First-principles data

At the GGA-PBEsol level, LiCaZrAu (#216) shows a min. optical phonon freq. at Γ (imag. as negative) of 83.17 cm-1. At the SevenNet-l3i5 (machine-learned potential) level, Ta4ON (#119) shows a volume of 13.6 A^3/atom. According to r²SCAN, Ti2Ge5C7 (#160) ((0001)-plane biaxial strain: +2.4%, cell clamped out of plane) has a total (electronic + ionic) dielectric constant of 15.5. At the rev-vdW-DF2 level, Zr2TaSiC4 (P3m1) (+3% biaxial strain in the (11-20) plane, other dimensions held) shows a density of states within about 0.2 eV of the Fermi energy of 0.416 states/eV per atom. According to GGA-PBEsol, Ni3Al2Si (#123) has a density of states within about 0.2 eV of the Fermi energy of 0.336 states/eV per atom, a modulus of rigidity (Hill average) of 73.47 GPa, a Hill Young's modulus EH of 194.5 GPa, an elastic stiffness coefficient c11 of 233.2 GPa, an elastic stiffness coefficient c12 of 162.2 GPa and an elastic stiffness coefficient c13 of 158.3 GPa. At the HSEsol level, elpasolite Cs2KCuF6 shows a net spin moment of 0.20 μ_B/atom. At the BEEF-vdW level, CaLi (#221) (remark: without LO-TO splitting) shows a highest-frequency Γ mode without LO–TO splitting of 201 cm-1. At the LDA (VWN)+SOC level, ordered PtCd0.5Zn0.5 (#123) shows a density of states within about 0.2 eV of the Fermi energy of 0.227 states/eV per atom and an average vF of 10.48 10⁵ m/s. According to DFT-LDA, RbY2CsS4 (#187) has a min. optical phonon freq. at Γ (imag. as negative) of 51.70 cm-1. According to rev-vdW-DF2, HgSiPH (#156) has an average electron effective mass of 0.23 m_e. According to r²SCAN+D4, AgCuF6 (R-3) (+2.4% biaxial strain in the (11-20) plane, other dimensions held) has a net spin moment of 0.00 μ_B/atom. At the r²SCAN level, In2Ga3N3Sb2 (#160) (remark: without LO-TO splitting) shows a highest-frequency Γ mode without LO–TO splitting of 708 cm-1. According to PET-OMAD-S (machine-learned potential), Ti2TaCN2 (#44) (remark: without LO-TO splitting) has a highest-frequency Γ mode without LO–TO splitting of 710 cm-1. According to PET-OMat-S (machine-learned potential), ScCoSi (#129) has a volume of 15.2 A^3/atom. At the DFT-LDA level, ordered BaMg1.5Zn0.5 (#166) shows a density of states within about 0.2 eV of the Fermi energy of 1.062 states/eV per atom. According to GGA-PBEsol, KHO (P21) (remark: doubtful: it relaxed to a cell whose proportions differ from the given one's by over 8%) has a total (electronic + ionic) dielectric constant of 8.5.